Calculated properties

| formula | case | functional | remark | near-Fermi-level density of states (DOS, window half-width ≈ 0.2 eV) [states/eV per atom] |
|---|---|---|---|---|
| L12 PdAu$_3$(111) surface | d$_{slab}$ = 9.3 Å | DFT (PBE) | doubtful | 0.392 |